First-principles data

Ru(dmbd)(CO)3 adsorbed on Ru(10-11), dmbd: 2,3-dimethylbutadiene by rev-vdW-DF2 (remark: some starts fell apart, so it may be short-lived) => longest Ru-C bond length within the adsorbate 2.24 Å, longest C-O bond length within the adsorbate 1.31 Å